First-principles data

Ga4As3Sb (Cm), +0.5% biaxial strain in the (001) plane / PET-OMat-S (machine-learned potential) / energy relative to the unstrained cell: 0.428 meV/atom / mean in-plane stress, positive in tension: 0.530 GPa
InS, two-dimensional structure, +3.2% uniaxial strain in its plane, at right angles to a shortest lattice vector, other dimensions held / PET-MAD-S 1.6 (machine-learned potential) / energy relative to the unstrained cell: 6.152 meV/atom / uniaxial stress, positive in tension: 1.839 N/m
Sn3S5Se (Cm), +2.25% shear strain between [100] and [010] / PET-OMat-S+D3(BJ) (machine-learned potential) / energy relative to the unstrained cell: 0.620 meV/atom / shear stress: 0.370 GPa
alpha-LiAlO2, +2% biaxial strain in the (0001) plane, other dimensions held / PBE+D3(BJ) / energy relative to the unstrained cell: 9.590 meV/atom / mean in-plane stress, positive in tension: 9.258 GPa
monoclinic GeSiN2O (Cm), +1.5% biaxial strain in the (001) plane / DFT-PBE (remark: doubtful) / energy relative to the unstrained cell: 4.748 meV/atom
monoclinic Nb6C5, +2.4% biaxial strain in the (001) plane, other dimensions held / SevenNet-l3i5 (machine-learned potential) / energy relative to the unstrained cell: 21.68 meV/atom / mean in-plane stress, positive in tension: 11.13 GPa
orthorhombic ordered Sn0.5Si0.5O2 (Cmmm), +0.5% uniaxial strain along [001] / DFT-PBEsol / energy relative to the unstrained cell: 0.264 meV/atom / uniaxial stress, positive in tension: 1.846 GPa
ThMn12-type Be12Ti, +2.25% biaxial strain in the (100) plane, other dimensions held / MACE-MPA-0 (machine-learned potential) / energy relative to the unstrained cell: 9.250 meV/atom / mean in-plane stress, positive in tension: 7.463 GPa